First-principles data

At the HSE level, RbLa2NbO6 [C2/m] shows a computed energy band gap of 5.3 eV. At the HSE level, Ba3In2O5Se [P4/mmm] shows a computed energy band gap of 1.5 eV. At the HSE level, Ce4AsTe3 [I4/mmm] shows a computed energy band gap of 0.0 eV. According to HSE, Fr3MnO4 [Imm2] has a computed energy band gap of 3.8 eV. At the HSE level, RbSrNbO4 [P21/m] shows a computed energy band gap of 5.6 eV. At the HSE level, Ba2Pd4Si3 [Cmce] shows a computed energy band gap of 0.0 eV. According to HSE, Zn2CoWO6 [R3] has a computed energy band gap of 3.3 eV. At the HSE level, Sr2ZnO3 [Immm] shows a computed energy band gap of 2.4 eV. According to HSE, post-aragonite SrCO3 [Pmmn] has a computed energy band gap of 6.6 eV. According to HSE, BaPd3Si2 [P6/mmm] has a computed energy band gap of 0.0 eV. According to HSE, NaAc3Mn2O9 [P-3m1] has a computed energy band gap of 4.0 eV. According to r²SCAN, ZrNb2Al4 [I4/mmm] has a computed energy band gap of 0.0 eV. According to r²SCAN, Nb4BTe5 [C2/m] has a computed energy band gap of 0.0 eV. At the HSE level, InNpO4(OH)2 [P-1] shows a computed energy band gap of 3.1 eV. According to HSE, BaGeOF4 [Pbcm] has a computed energy band gap of 6.3 eV. According to HSE, CsHgGa2I8 [P-3] has a computed energy band gap of 0.5 eV.